With PBE+D3(BJ), we obtain for a two-dimensional (2D) nanosheet of monoclinic YCl₃ [C2/m] (2-layer) an ionization energy of 8.26 eV.
Calculations on orthorhombic SrBr₂ [Pnma] with HSE06@PBE yield a calculated band gap of 5.51 eV.
With PET-OMAD-S (machine-learned potential), we obtain for a (010)-oriented surface of orthorhombic Nb₂Zr [Fmmm] (film thickness 4.9 Å) a surface energy of 1.76 J/m2.
Calculations on a lithium atom occupying a platinum lattice site (site 2 of 3) in monoclinic Au₂Pt₃Ag [C2] (8.33% Li substitution) with PBEsol yield a density of states within about 0.4 eV of the Fermi level of 0.737 states/eV per atom.
Calculations on W substituting for Mo in C15 ZrMo2 [Fd-3m] (1 in 16) with r2SCAN (remark: doubtful: it includes the strain energy of another functional's geometry) yield a substitution energy of 0.01 eV.
With r2SCAN, we obtain for a (100)-oriented surface of tetragonal NiCo₂Si₆ [I4/mmm] (film thickness 3.8 Å) a work function of 4.82 eV.
Calculations on trigonal ordered Zn₀.₁₂₅Cd₀.₈₇₅Te [P3m1] with PBE yield a calculated band gap of 0.95 eV.
With PBE+D3(BJ), we obtain for BiSbSTe2 [Cm] a volume of 29.7 Å³/atom.